{"formula": "AgInBi", "sg": "Immm", "xc": "HSE03", "calculated electronic band gap [eV]": 0.0}
{"formula": "(1 1 0) Fe2La2NP2 surface", "sg": "No. 12", "case": "film 10.4 angstroms in thickness", "xc": "DFT (PBEsol)", "surface energy γ [J m⁻²]": 1.6}
{"formula": "(11-20) CGaZr2 surface", "sg": "No. 160", "case": "film 8.2 angstroms in thickness", "xc": "HISS", "calculated electronic band gap [eV]": 0.0}
{"formula": "eta-Mn3N2", "sg": "I4/mmm", "case": "(101) surface, 5.4 Å film", "xc": "DFT (PBEsol)", "remark": "not the ground state; doubtful: the cells may be in different spin or electronic states, so their differences needn't come from the stated change", "magnetic moment [μB per atom]": 0.1}
{"formula": "SeTe3W2", "sg": "No. 8", "xc": "rVV10", "calculated electronic band gap [eV]": 0.8}
{"formula": "(0 0 1) Ag3Al surface", "sg": "No. 15", "case": "film 9.4 angstroms in thickness", "xc": "HSEsol", "remark": "doubtful", "DOS within ~0.2 eV of EF [states/eV per atom]": 0.266}
{"formula": "(10-11) MgN2Zn2 surface", "sg": "No. 164", "case": "film 7.7 angstroms in thickness", "xc": "HSEsol", "calculated electronic band gap [eV]": 1.4}
{"formula": "(11-20) AgScSn surface", "sg": "No. 187", "case": "film 4.7 angstroms in thickness", "xc": "vdW-DF", "DOS within ~0.2 eV of EF [states/eV per atom]": 1.096}
{"formula": "CdO", "sg": "P63/m", "case": "(10-10) surface, 19.7 Å film", "xc": "DFT (PBEsol)", "EA [eV]": 4.7}
{"formula": "GaSe2Y", "sg": "No. 166", "case": "neutral Se-on-Ga antisite, 28-atom host supercell", "xc": "B3LYP", "calculated largest energy gap near the Fermi level [eV]": 0.809, "calculated E_LUMO − E_HOMO [eV]": 0.559, "net spin magnetisation per cell [Bohr magnetons]": 2.998, "maximum site-projected spin moment [Bohr magnetons]": 1.298}
{"formula": "Ag9In2Zn", "sg": "No. 123", "case": "Au atom occupying an In lattice site, 1/4 substitution", "xc": "DFT-LDA", "DOS within ~0.4 eV of EF [states/eV per atom]": 0.285}
{"formula": "BiISr2", "sg": "No. 166", "xc": "HSEsol", "calculated electronic band gap [eV]": 1.5}
{"formula": "Ga4In8P3Sb9", "sg": "No. 42", "xc": "r2SCAN meta-GGA", "formation energy from the elements [eV per atom]": -0.2}
{"formula": "Al2Ga6NP7", "sg": "No. 6", "case": "neutral Ga vacancy (site 2 of 6), 32-atom host supercell", "xc": "HSE06 hybrid DFT", "calculated E_LUMO − E_HOMO [eV]": 0.000}
{"formula": "Ag2Ga3Y2", "sg": "No. 12", "xc": "DFT-LDA", "DOS within ~0.4 eV of EF [states/eV per atom]": 0.486}
{"formula": "KAgCO3 (silver potassium carbonate)", "sg": "No. 54", "case": "neutral C vacancy, 24-atom host supercell", "xc": "r2SCAN meta-GGA", "average outward displacement of the defect's nearest neighbors [angstrom]": -0.141, "largest atomic shift in the host crystal [angstrom]": 0.484}
{"formula": "chalcopyrite silver indium disulfide", "sg": "No. 122", "case": "vanadium atom occupying an Ag lattice site, 25% V-doped", "xc": "HSE06 hybrid DFT", "remark": "doubtful: the moment doesn't fit the electron count, so bands are partly filled on this k-mesh", "calculated E_LUMO − E_HOMO [eV]": 0.000, "net spin magnetisation per cell [Bohr magnetons]": 3.738, "maximum site-projected spin moment [Bohr magnetons]": 2.720}
{"formula": "Nb4Cu3", "sg": "Cmmm", "case": "Co substituting for Cu, 1 in 12", "xc": "HSE06 hybrid DFT", "ΔE_sub [eV]": 0.5}
{"formula": "InSb2Se", "sg": "No. 160", "case": "2D sheet, 1L", "xc": "SevenNet-l3i5 (machine-learned potential)", "remark": "doubtful: it includes the strain energy of another functional's geometry", "formation energy from the elements [eV per atom]": -0.2}
{"formula": "Cu4Se5Te", "sg": "No. 59", "case": "Bi atom occupying a Se lattice site (next to 4 Cu), 1/20 substitution", "xc": "HSE06 hybrid DFT", "remark": "doubtful: it includes the strain energy of another functional's geometry", "ΔE_sub [eV]": 0.8}
{"formula": "(1 0 0) MgSe2Zn surface", "sg": "No. 33", "case": "film 10.6 angstroms in thickness", "xc": "PET-OMat-S (machine-learned potential)", "surface energy γ [J m⁻²]": 0.3}
{"formula": "La2MgY", "sg": "No. 99", "xc": "BLYP", "DOS within ~0.2 eV of EF [states/eV per atom]": 1.308, "average Fermi velocity [10⁵ m/s]": 2.856}
{"formula": "HfNb2O8Ti", "sg": "No. 35", "case": "Pd atom occupying a Ti lattice site, 1/4 substitution", "xc": "r2SCAN meta-GGA", "DOS within ~0.4 eV of EF [states/eV per atom]": 0.247, "DOS spin polarization near EF [%]": 55.69, "net spin magnetisation per cell [Bohr magnetons]": 3.999, "maximum site-projected spin moment [Bohr magnetons]": 0.649}
{"formula": "AlGa3Se4", "sg": "No. 186", "case": "neutral Se vacancy (site 3 of 4), 48-atom host supercell", "xc": "r2SCAN+D3(BJ)", "average outward displacement of the defect's nearest neighbors [angstrom]": -0.330, "largest atomic shift in the host crystal [angstrom]": 0.332}